First-principles data

CuClI [P-1] / PBEsol+DMFT / largest lasting moment of a d shell in the paramagnet: 0.014 μB / largest instantaneous moment of a d shell: 0.301 μB / mass enhancement of the quasiparticles: 1.002
Cs$_{4}$CrGeBr$_{12}$ [R$\bar{3}$m] / PBEsol+DMFT / largest lasting moment of a d shell in the paramagnet: 2.479 μB / largest instantaneous moment of a d shell: 2.832 μB
VGaSe2 [R-3m] / PBEsol+DMFT / largest lasting moment of a d shell in the paramagnet: 0.540 μB / largest instantaneous moment of a d shell: 1.986 μB / mass enhancement of the quasiparticles: 1.462
LuCu$_{6}$N$_{8}$ [Fm$\bar{3}$m], constrained to the LuCu$_{6}$O$_{8}$ lattice / PBEsol+DMFT / largest lasting moment of a d shell in the paramagnet: 0.027 μB / largest instantaneous moment of a d shell: 0.639 μB / mass enhancement of the quasiparticles: 1.013
MgMnRu$_{4}$Ga$_{2}$ [P4/mmm], at a pressure of 7.5 GPa / PBEsol+DMFT / largest lasting moment of a d shell in the paramagnet: 2.688 μB / largest instantaneous moment of a d shell: 3.044 μB
BaSrCo$_{4}$O$_{8}$ [P$\bar{3}$1m] / PBEsol+DMFT (remark: not the ground state) / largest lasting moment of a d shell in the paramagnet: 3.646 μB / largest instantaneous moment of a d shell: 3.686 μB
Fe$_{2}$ZnSi [P4/mmm], +4.5% strain along the [001] axis, no transverse cell relaxation / PBEsol+DMFT / largest lasting moment of a d shell in the paramagnet: 0.620 μB / largest instantaneous moment of a d shell: 1.751 μB / mass enhancement of the quasiparticles: 1.770
CuSnF6 [P-31c] / PBEsol+DMFT / largest lasting moment of a d shell in the paramagnet: 0.960 μB / largest instantaneous moment of a d shell: 0.982 μB
Ta$_{3}$Zr$_{2}$Fe$_{2}$ [C2/m], -2.4% isotropic strain within the (001) plane / PBEsol+DMFT / largest lasting moment of a d shell in the paramagnet: 0.148 μB / largest instantaneous moment of a d shell: 1.706 μB / mass enhancement of the quasiparticles: 1.103
CaV$_{2}$Se$_{4}$ [C2/m] / PBEsol+DMFT / largest lasting moment of a d shell in the paramagnet: 1.991 μB / largest instantaneous moment of a d shell: 2.443 μB
Cu$_{3}$Fe$_{2}$Co [Pm], at a pressure of 2 GPa / PBEsol+DMFT / largest lasting moment of a d shell in the paramagnet: 2.068 μB / largest instantaneous moment of a d shell: 2.474 μB
Ni$_{2}$CuAl$_{5}$ [P2] / PBEsol+DMFT / largest lasting moment of a d shell in the paramagnet: 0.033 μB / largest instantaneous moment of a d shell: 0.957 μB / mass enhancement of the quasiparticles: 1.091
fluorite-type FeSi$_{2}$, under +3% shear between [110] and [001] / PBEsol+DMFT / largest lasting moment of a d shell in the paramagnet: 0.290 μB / largest instantaneous moment of a d shell: 1.600 μB / mass enhancement of the quasiparticles: 1.331
VSCl [C2/m] / PBEsol+DMFT / largest lasting moment of a d shell in the paramagnet: 0.748 μB / largest instantaneous moment of a d shell: 1.915 μB / mass enhancement of the quasiparticles: 1.952
TaCo$_{2}$Ni [I$\bar{4}$m2], under +1.5% shear between [100] and [001] / PBEsol+DMFT / largest lasting moment of a d shell in the paramagnet: 0.512 μB / largest instantaneous moment of a d shell: 1.493 μB / mass enhancement of the quasiparticles: 1.747
Mn$_{4}$Co$_{3}$Pt [P4/mmm] / PBEsol+DMFT / largest lasting moment of a d shell in the paramagnet: 3.530 μB / largest instantaneous moment of a d shell: 3.694 μB